Calculated properties

crystal  symmetry  system  functional  remark  result
fluorine-passivated β-Ga2O3(010) with 11.6 fluorine atoms per nm²  -  ligand transfer F* + CH3COCl → Cl* + CH3COF, which hands Cl to a top Ga atom (originally bonded to 3 F and 2 O), A = 1.37 nm² per surface cell  RPBE//r2SCAN+rVV10  not checked against measurements; the surface is metastable, as it has a lower form  E_ads of the reactant prior to reaction (more negative = stronger binding) -0.13 eV
the aqueous reaction SiF3(SiH2F) + H2O → SiH3F + SiF3(OH)  -  undissociated molecules at 1 mol/L in pure water, no explicit solvent  ωB97M-V/SMD//B3LYP-D4  checked against only a few measurements  reaction free energy at 25 °C -136.6 kJ/mol; electronic reaction energy -120.9 kJ/mol
diamond cubic Si  Fd-3m  interstitial Co, charge 0, spin 1/2, about D3d symmetry, nucleus: Co with 6 Si at 2.33 Å, part of the defect and with the most spin  HSE06  not checked against measurements; not HSE06's ground state  ⁵⁹Co NQCC 205 MHz; electric field gradient asymmetry parameter 0.00
adsorbed HI on a bare monoclinic HfO2 (-111) surface  -  coverage 0.76 per nm², reacted: split into I (on Hf) and H (on O), 1 I-H bond opened  r2SCAN+rVV10  not checked against measurements; other products may be lower  ΔE_ads, reactive, from the gas phase (exothermic < 0) -2.27 eV